We ran DFT (r2SCAN) on a neutral Si vacancy in Li2CdSiGe2 (space group R3m) (24-atom cell) and found that its DOS within ~0.4 eV of E_F is 0.202 states/eV per atom.